AuAgCl6 in P312, +2.25% shear strain between [0001] and [1-100] / r2SCAN / average nearest-neighbour interatomic distance: 2.405 angstrom / smallest first-neighbour distance of chlorine: 2.377 angstrom / maximum first-shell Cl–neighbour separation r_max: 2.661 angstrom
Hf4CN3 in P-3m1, on the lattice of Nb4CN3 / r2SCAN / average nearest-neighbour interatomic distance: 2.199 angstrom / Hf-site bond length averaged over the 6 nearest neighbours: 2.217 angstrom
TaAu3Se4 in P-43m / r2SCAN / average nearest-neighbour interatomic distance: 2.534 angstrom / lattice constant a: 6.079 angstrom / Se-site bond length averaged over the 4 nearest neighbours: 2.568 angstrom
SrZrO3 in Pnma, +2% biaxial strain in the (001) plane, other dimensions held / r2SCAN / average nearest-neighbour interatomic distance: 2.210 angstrom / smallest first-neighbour distance of oxygen: 2.116 angstrom / maximum first-shell O–neighbour separation r_max: 2.133 angstrom
Ag2Lu2Sr3O5Se2 in I4/mmm, on the lattice of Sr3Sc2Ag2O5Se2 / r2SCAN / average nearest-neighbour interatomic distance: 2.392 angstrom / Lu-site bond length averaged over the 5 nearest neighbours: 2.088 angstrom
PdNb in Pmma, on the lattice of VPd / PBEsol / average nearest-neighbour interatomic distance: 2.647 angstrom / Nb-site bond length averaged over the 12 nearest neighbours: 2.686 angstrom
InCaSeS in R3m, on the lattice of CaYSeS / r2SCAN / average nearest-neighbour interatomic distance: 2.825 angstrom / In-site bond length averaged over the 6 nearest neighbours: 2.869 angstrom
ReSn4 in Fmmm, on the lattice of MnSn4 / PBEsol / average nearest-neighbour interatomic distance: 2.725 angstrom / Re-site bond length averaged over the 8 nearest neighbours: 2.725 angstrom